DFT results

## trigonal HgNaRbF6(11-20) surface (space group P312, No. 149), 8.8 Å thick
PBEsol+D3(BJ) results
ionization potential: 7.6 eV

## trigonal ordered Cs0.5K0.5CdSb(11-20) surface (space group P-3m1, No. 164), 7.2 Å thick
PBEsol+D3(BJ) results
ionization potential: 3.6 eV

## tetragonal ThBa2S6(100) surface (space group P42/nmc, No. 137), 5.5 Å thick
r2SCAN results
ionization potential: 4.7 eV

## ZrTiSnS6, neutral Sn-on-Ti antisite in a sheet, 36-atom cell
HSE06 results
ionization potential: 7.1 eV

## In2AlAs3 (space group C2), (100) surface, 12.6 Å film
BLYP results
ionization potential: 4.7 eV

## monoclinic CdCu2GeSSe3(010) surface (space group Cm, No. 8), 8.0 Å thick
BEEF-vdW results
ionization potential: 5.7 eV

## AgBSe2, V_Se (q = 0) (4-fold site) in a sheet, supercell of 32 atoms
HSE06 results
remark: doubtful
ionization potential: 5.9 eV

## Cu2HfSe2Te (space group C2/m), (110) surface, 7.7 Å film
optB88-vdW results
ionization potential: 5.5 eV

## Tl2CdGeS4 (space group I-42m), (001) surface, 6.5 Å film
r2SCAN results
ionization potential: 5.8 eV

## orthorhombic TiK2F5(100) surface (space group Immm, No. 71), 6.0 Å thick
r2SCAN results
ionization potential: 2.1 eV

## triclinic PtTeSe4 (space group P-1, No. 2), free-standing 2D crystal, 2-layer-thick film
rVV10 results
ionization potential: 5.2 eV

## BaIrSbO6 (space group P312), (11-20) surface, 8.0 Å film
PBEsol results
ionization potential: 5.5 eV

## orthorhombic SnCa2O4(100) surface (space group Pbam, No. 55), 11.5 Å thick
r²SCAN+rVV10 results
ionization potential: 5.8 eV

## SnMoO4 (space group I41md), (110) surface, 4.7 Å film
HSE06 results
remark: not the ground state
ionization potential: 7.3 eV

## monoclinic AuAgK2S2(100) surface (space group C2/m, No. 12), 12.1 Å thick
r2SCAN results
ionization potential: 4.3 eV

## Nb3TeCl7 (space group P-3m1), sheet, 1 layer
LDA results
remark: doubtful
ionization potential: 5.7 eV